Computed values

According to PET-OMAD-S+D3(BJ) (machine-learned potential), In2SSe2 (R-3m) has a bulk modulus B0 of 48 GPa.

At the PET-OMAD-S (machine-learned potential) level, TiRu2HfO8 (Cmmm) shows a bulk modulus B0 of 233 GPa.

According to optPBE-vdW, BeHg3S2Se2 (Fmm2) has a bulk modulus B0 of 51 GPa.

According to DFT-PBEsol, AgCu7 (Fm-3m) has a bulk modulus B0 of 159 GPa.

According to PET-OMat-S (machine-learned potential), Ga5PAsSb3 (R3m) has a bulk modulus B0 of 51 GPa.

At the PET-MAD-S 1.6 (machine-learned potential) level, GaIn2P3 (Imm2) shows a bulk modulus B0 of 69 GPa.

According to DFT-PBEsol, MgHg2ZnS4 (I-42m) has a bulk modulus B0 of 64 GPa.

According to vdW-DF2, CdPbSe2 (P4/mmm) has a bulk modulus B0 of 46 GPa.